Simulation summary

When Zn on B's site in BN (space group F-43m) (charge -1, atom: B with 4 N at 1.50 to 1.59 Å, 2.6 Å from the defect) is calculated with PBEsol ΔSCF on r²SCAN geometries (remark: such values missed their lab check, which had only other elements), the B 1s BE shift vs. pristine crystal is -0.75 eV.
When B substituting for Si adjacent to Li in an interstitial position in quartz (silica) (space group P3_221) (charge 0, atom: B with 4 O at 1.44 to 1.52 Å and 1 Li at 2.42 Å, part of the defect) is calculated with PBEsol ΔSCF on r²SCAN geometries (remark: such values missed their lab check, which had only other elements), the ΔEB(B 1s) relative to B_Si (q = -1) is 1.33 eV.